## second transition state in the aqueous oxidation of the In-As bond of In(OH)2(H2O)-AsH2 (a cluster model of InAs) by H2O2, 6 further explicit waters, etchant at 1 mol/L, multistep oxidation; at this point: As-O forms, In-As breaks, O-O breaks and H transfer
B3LYP-D4/C-PCM results
r(In–As_leaving): 2.791 angstrom
unsigned wavenumber of the imaginary mode: 555 cm-1

## INT-2 in the H2O2-driven aqueous oxidation of the In-As bond of In(OH)2(H2O)-AsH2 representing InAs, 4 further explicit waters, etchant at 1 mol/L, multistep oxidation; at this point: with the bond whole and no new group other than water on the metal after the oxidant has split
B3LYP-D4/C-PCM results
r(In–As_leaving): 2.825 angstrom